WO3 (space group Pm-3m), Cu substituting for W, 12.5% Cu by PBEsol+SOC (remark: doubtful: the moment doesn't fit the electron count, so bands are partly filled on this k-mesh) → total magnetic moment per cell 1.816 Bohr magnetons, largest on-site spin moment 0.122 Bohr magnetons, maximum absolute local orbital moment 0.005 Bohr magnetons
PtAg8 (001) (space group I4/mmm), d_slab = 4.0 Å by HSE06 → computed energy band gap 0.0 eV
Ca2Pt2In3Sn (space group Cm) by PET-OMAD-S (machine-learned potential) → formation enthalpy -0.7 eV/atom
TiAu2Cu (110) (space group P4/mmm), d_slab = 6.3 Å by HSE06 (remark: doubtful: it includes the strain energy of another functional's geometry) → surface energy γ 1.3 J/m²
Pt2Sn3 (space group P63/mmc), vanadium-on-Sn substitution (6-fold site), x_V = 16.7% by PBEsol → density of states N(E) averaged over approximately EF ± 0.4 eV 0.558 states/eV per atom, spin polarization ratio near the Fermi energy 21.47 %, total magnetic moment per cell 1.172 Bohr magnetons, largest on-site spin moment 1.497 Bohr magnetons
NiAuAgIn2 (space group P3m1) by HISS → computed energy band gap 0.0 eV
perovskite CaFeO3 (100) (space group Pnma), d_slab = 10.5 Å by PBEsol → surface energy γ 1.0 J/m²
Ga2SiS (110) (space group I-42d), d_slab = 7.8 Å by BEEF-vdW → ionization energy 5.4 eV
TaNb2MoCo8 (space group P-4m2), Hf-on-Nb substitution, 1 of 4 replaced by PBEsol → substitutional energy -0.5 eV
La2ZnGe (space group Fm-3m), neutral Zn-on-La antisite, 32-atom supercell, referenced to the pure elements by PET-OMAD-S (machine-learned potential) → ΔEf 1.0 eV
In4Ga3AlAs8 (space group Pm), neutral In vacancy defect (site 1 of 4), 32-atom supercell, referenced to the pure elements by PET-OMat-S (machine-learned potential) → ΔEf 2.9 eV
NbCrP (space group P-62m), (10-10) surface, 5.5 Å film by r2SCAN → computed energy band gap 0.0 eV
CoPt5 (100) (space group Cmmm), d_slab = 7.7 Å by PBEsol → computed energy band gap 0.0 eV
Au5Cu3Sn8 (space group P-3m1) by r2SCAN → cell length a 4.284 Å, lattice parameter c 21.39 Å
Hf3S3Se2Te (space group P3m1) by r2SCAN (remark: doubtful) → density of states N(E) averaged over approximately EF ± 0.4 eV 0.153 states/eV per atom
Zr2Au2In (space group P42/mnm) by SOGGA11 → formation enthalpy -0.7 eV/atom
Mg3LaY2Ir3 (010) (space group Amm2), d_slab = 18.8 Å by PBEsol → density of states N(E) averaged over approximately EF ± 0.2 eV 0.469 states/eV per atom
Zr6B2CS3 (space group P-1), neutral C-on-B antisite, 36-atom host supercell by HSE06 → density of states N(E) averaged over approximately EF ± 0.4 eV 0.262 states/eV per atom
RuPt2Ni2Al5 (space group P4mm), (110) surface, 4.2 Å film by r2SCAN+rVV10 → work function φ 5.0 eV
palmierite-type Sr3V2O8, Nb-on-Sr substitution (10-fold site), 1 of 6 replaced by r2SCAN → substitutional energy 5.8 eV
Y5InTe4 (space group I4/m) by PBEsol → density of states N(E) averaged over approximately EF ± 0.2 eV 0.418 states/eV per atom, G_VRH 32.77 GPa, Hill-averaged Young's modulus 83.92 GPa, second-order elastic constant C11 138.7 GPa, second-order elastic constant C12 34.69 GPa, second-order elastic constant C13 14.56 GPa
Ba2RuO2Se2 (space group C2/m) by PBEsol → bulk modulus B0 57 GPa
Ti5Ru6As, film, in (001) orientation,, thickness t ≈ 13 Å (ordered-cell indices), Hf substitution at the outermost Ti sites by r2SCAN → density of states N(E) averaged over approximately EF ± 0.2 eV 0.525 states/eV per atom
ScAg5 (space group Amm2) by r2SCAN → cell length a 4.845 Å, b lattice parameter 8.757 Å, lattice parameter c 5.058 Å, density 9.041 g cm⁻³, mean nearest-neighbour distance 2.912 Å, Sc–neighbour distance averaged over the 12 closest atoms 2.940 Å